crystal; system; method; shortest adsorbate-to-substrate Ru–Al bond distance [angstrom]; nearest-neighbour distance from adsorbate Ru to surface Ru [angstrom]; shortest adsorbate-to-substrate N–Al bond distance [angstrom]; r_max(Ru–N), adsorbate-internal bonds [angstrom]; r_max(C–N), adsorbate-internal bonds [angstrom]; Ru-C bond length of the adsorbed species [angstrom]
Ru(Me-amd) adsorbed on Al-terminated RuAl(100); Me-amd: N,N'-dimethylacetamidinate; rev-vdW-DF2; 2.37; 2.87; 1.96; 2.40; 1.47; 2.13